At the a collision-limit estimate on ωB97M-V//PBE0-D3(BJ) level, the gas-phase reaction Cu(hfac)(NMe3) → Cu(hfac) + NMe3 (hfac: hexafluoroacetylacetonato) (remark: not checked against measurements) shows a log10 of the upper limit to the high-pressure-limit rate constant (s⁻¹) at 200 °C of 2.7, a log10 of the upper limit to the high-pressure-limit rate constant (s⁻¹) at 300 °C of 5.5 and a log10 of the upper limit to the high-pressure-limit rate constant (s⁻¹) at 400 °C of 7.4.
According to a collision-limit estimate on ωB97M(2)//PBE0-D3(BJ), the gas-phase reaction AlMe2Br → AlMe2 + Br (remark: not checked against measurements) has a log10 of the upper limit to the high-pressure-limit rate constant (s⁻¹) at 200 °C of -32.9, a log10 of the upper limit to the high-pressure-limit rate constant (s⁻¹) at 300 °C of -24.3 and a log10 of the upper limit to the high-pressure-limit rate constant (s⁻¹) at 400 °C of -18.3.
At the a collision-limit estimate on PBE0-D3(BJ) level, the gas-phase reaction ZrHCl3 → ZrCl3 + H (remark: not checked against measurements) shows a log10 of the upper limit to the high-pressure-limit rate constant (s⁻¹) at 200 °C of -14.2, a log10 of the upper limit to the high-pressure-limit rate constant (s⁻¹) at 300 °C of -8.9 and a log10 of the upper limit to the high-pressure-limit rate constant (s⁻¹) at 400 °C of -5.2.
According to a collision-limit estimate on r2SCAN-D4//PBE0-D3(BJ), the gas-phase reaction YCl3 → YCl2 + Cl (remark: not checked against measurements) has a log10 of the upper limit to the high-pressure-limit rate constant (s⁻¹) at 200 °C of -40.0, a log10 of the upper limit to the high-pressure-limit rate constant (s⁻¹) at 300 °C of -30.0 and a log10 of the upper limit to the high-pressure-limit rate constant (s⁻¹) at 400 °C of -23.0.
At the a collision-limit estimate on PBE0-D3(BJ) level, the gas-phase reaction Ti(OMe)3(OEt) → Ti(OMe)2(OEt) + OMe (remark: not checked against measurements) shows a log10 of the upper limit to the high-pressure-limit rate constant (s⁻¹) at 200 °C of -21.1, a log10 of the upper limit to the high-pressure-limit rate constant (s⁻¹) at 300 °C of -13.9 and a log10 of the upper limit to the high-pressure-limit rate constant (s⁻¹) at 400 °C of -8.8.
At the a collision-limit estimate on r2SCAN-D4//PBE0-D3(BJ) level, the gas-phase reaction SiCl3(NHiPr) → SiCl3 + NHiPr (remark: not checked against measurements) shows a log10 of the upper limit to the high-pressure-limit rate constant (s⁻¹) at 200 °C of -24.8, a log10 of the upper limit to the high-pressure-limit rate constant (s⁻¹) at 300 °C of -16.9 and a log10 of the upper limit to the high-pressure-limit rate constant (s⁻¹) at 400 °C of -11.4.
At the a collision-limit estimate on PBE0-D3(BJ) level, the gas-phase reaction Ag(mmp) → Ag + mmp (mmp: 1-methoxy-2-methyl-2-propoxo) (remark: not checked against measurements) shows a log10 of the upper limit to the high-pressure-limit rate constant (s⁻¹) at 200 °C of -3.5, a log10 of the upper limit to the high-pressure-limit rate constant (s⁻¹) at 300 °C of 0.1 and a log10 of the upper limit to the high-pressure-limit rate constant (s⁻¹) at 400 °C of 2.5.
According to a collision-limit estimate on ωB97M(2)//PBE0-D3(BJ), the gas-phase reaction Zr(NMe2)3(hmds) → Zr(NMe2)3 + hmds (hmds: bis(trimethylsilyl)amido) (remark: not checked against measurements) has a log10 of the upper limit to the high-pressure-limit rate constant (s⁻¹) at 200 °C of -30.2, a log10 of the upper limit to the high-pressure-limit rate constant (s⁻¹) at 300 °C of -21.2 and a log10 of the upper limit to the high-pressure-limit rate constant (s⁻¹) at 400 °C of -14.9.